Computed values

r2SCAN+rVV10 gives the ligand transfer Cl* + CH3COOH → CH3COO* + HCl, which hands CH3COO to a top Hf atom (originally bonded to 4 O and 3 Cl) on chlorinated monoclinic HfO2(-111), with 9.2 Cl per nm² (1.31 nm² cell) (remark: a far lower form of the product probably exists; includes the strain of a crowded layer; the product has a lower form) a d(O–Hf) of the new bond in the product of 2.20 Å.